Calculated properties

At the r2SCAN level, ZnTi4SiN2 (space group #187) shows a mean Bader basin volume (Ti) of 9.6 Å³, a mean Bader basin volume (Zn) of 20.4 Å³, a mean Bader basin volume (Si) of 19.9 Å³ and a mean Bader basin volume (N) of 11.2 Å³.

At the r2SCAN level, Cs2TiO8P2 (space group #62) shows a mean Bader basin volume (Cs) of 37.5 Å³, a mean Bader basin volume (Ti) of 8.1 Å³, a mean Bader basin volume (P) of 2.9 Å³ and a mean Bader basin volume (O) of 17.8 Å³.

According to r2SCAN, BeTlRbF4 (space group #11) has a mean Bader basin volume (Rb) of 25.1 Å³, a mean Bader basin volume (Tl) of 31.2 Å³, a mean Bader basin volume (Be) of 1.3 Å³ and a mean Bader basin volume (F) of 16.5 Å³.

According to r²SCAN+rVV10, C10H10Cl2N2O4 (space group P21/c) has a mean Bader basin volume (C) of 7.9 Å³, a mean Bader basin volume (H) of 4.0 Å³, a mean Bader basin volume (O) of 15.9 Å³, a mean Bader basin volume (N) of 12.6 Å³ and a mean Bader basin volume (Cl) of 26.1 Å³.

At the r²SCAN+rVV10 level, C18H20CuN6O8 (space group P-1) shows a mean Bader basin volume (Cu) of 9.4 Å³, a mean Bader basin volume (C) of 9.0 Å³, a mean Bader basin volume (O) of 17.0 Å³, a mean Bader basin volume (N) of 12.5 Å³ and a mean Bader basin volume (H) of 4.0 Å³.

At the r2SCAN level, Y9Mg5Rh4 (space group P4/mmm) shows a mean Bader basin volume (Y) of 19.4 Å³, a mean Bader basin volume (Mg) of 25.8 Å³ and a mean Bader basin volume (Rh) of 35.3 Å³.

At the r2SCAN level, NaSrScF6 (space group P-31c) shows a mean Bader basin volume (Na) of 7.9 Å³, a mean Bader basin volume (Sr) of 17.9 Å³, a mean Bader basin volume (Sc) of 8.1 Å³ and a mean Bader basin volume (F) of 17.4 Å³.

At the r2SCAN level, Ga2Rh5P (space group #55) shows a mean Bader basin volume (Rh) of 15.1 Å³, a mean Bader basin volume (Ga) of 10.7 Å³ and a mean Bader basin volume (P) of 11.7 Å³.

At the r2SCAN level, ZnPt3Fe2 (space group #123) shows a mean Bader basin volume (Fe) of 10.0 Å³, a mean Bader basin volume (Pt) of 17.9 Å³ and a mean Bader basin volume (Zn) of 10.2 Å³.

According to r²SCAN+rVV10, C20H13Cl2N3 (space group P-1) has a mean Bader basin volume (C) of 10.3 Å³, a mean Bader basin volume (H) of 6.3 Å³, a mean Bader basin volume (N) of 14.6 Å³ and a mean Bader basin volume (Cl) of 29.1 Å³.

According to r2SCAN, Mg2Rh2AgZn5 (space group P4/mbm) has a mean Bader basin volume (Mg) of 6.3 Å³, a mean Bader basin volume (Rh) of 23.2 Å³, a mean Bader basin volume (Ag) of 20.1 Å³ and a mean Bader basin volume (Zn) of 15.9 Å³.

According to r²SCAN+rVV10, C34H22N4O8 (space group #2) has a mean Bader basin volume (C) of 9.4 Å³, a mean Bader basin volume (H) of 5.0 Å³, a mean Bader basin volume (O) of 16.9 Å³ and a mean Bader basin volume (N) of 14.2 Å³.

At the r2SCAN level, Y4CAsSe2 (space group #10) shows a mean Bader basin volume (Y) of 15.3 Å³, a mean Bader basin volume (C) of 23.3 Å³, a mean Bader basin volume (As) of 31.1 Å³ and a mean Bader basin volume (Se) of 31.7 Å³.

At the r²SCAN+U level, Cs2Zn3PuF12 (space group C2/m) shows a mean Bader basin volume (Cs) of 37.7 Å³, a mean Bader basin volume (Zn) of 8.6 Å³, a mean Bader basin volume (Pu) of 16.4 Å³ and a mean Bader basin volume (F) of 15.4 Å³.

According to r²SCAN+rVV10, gibbsite aluminum hydroxide has a mean Bader basin volume (Al) of 3.2 Å³, a mean Bader basin volume (O) of 13.7 Å³ and a mean Bader basin volume (H) of 1.9 Å³.

According to r²SCAN+rVV10, C15H18N2 (space group #2) has a mean Bader basin volume (C) of 10.1 Å³, a mean Bader basin volume (H) of 6.6 Å³ and a mean Bader basin volume (N) of 13.6 Å³.